## RuPtNi2Si4 [Pm], SL with (m, n) = (2, 2)
DFT (PBE) results
mean separation ⟨d⟩ between platinum and its 10 closest neighbors: 2.615 Å
mean separation ⟨d⟩ between ruthenium and its 10 closest neighbors: 2.594 Å